Crystal	Symmetry	Theory	Nearest neighbours (Th–Se) [Å]	Nearest neighbours (Ba–Se) [Å]	Nearest neighbours (Rb–Se) [Å]
rubidium barium thorium selenide (Rb2BaThSe4)	P2/m	r²SCAN+rVV10	2.88	3.22	3.38